Calculated properties

Crystal & Symmetry & Theory & Result \\
\hline
CuFeO(AsO4) & C2/c & r2SCAN+U & density 4.95 g/cm³; energy above competing phases 27 meV/atom \\
ScMg2Ni7B2 & No. 166 & r2SCAN & density 6.23 g/cm³; energy above competing phases -27 meV/atom; cohesive energy 4.78 eV/atom; states at Fermi level 0.33 per eV per atom \\